DFT results

Task: estimate the r2SCAN+rVV10 result for amorphous silicon boron calcium oxynitride (Si₀.₈₁B₀.₁₄Ca₀.₀₅O₁.₂₅₃N₀.₄₁₈) (remark: a learned potential made the glass).
Answer: ρ 2.404 g cm⁻³, Young's modulus E 88.1 GPa, mean cation coordination number 3.88, average bond length d_avg 1.686 Å and energy of formation from the elements -2.38 eV per atom

Task: estimate the r2SCAN meta-GGA result for amorphous Fe55B31Zr14 (remark: a learned potential made the glass).
Answer: ρ 6.913 g cm⁻³, mean coordination number 11.4, average bond length d_avg 2.499 Å and energy of formation from the elements -0.103 eV per atom

Q: What does r2SCAN meta-GGA give for amorphous Fe₀.₇₂Nb₀.₁₆P₀.₁₂ alloy (remark: a learned potential made the glass)?
A: The ρ is 7.600 g cm⁻³, the mean coordination number is 12.4, the average bond length d_avg is 2.641 Å and the energy of formation from the elements is -0.0561 eV per atom.

Task: estimate the r2SCAN+rVV10 result for a-Zn₀.₇₆In₀.₁₄Al₀.₁Ox (remark: a learned potential made the glass).
Answer: ρ 5.586 g cm⁻³, Young's modulus E 99.6 GPa, mean cation coordination number 4.35, average bond length d_avg 1.993 Å and energy of formation from the elements -1.77 eV per atom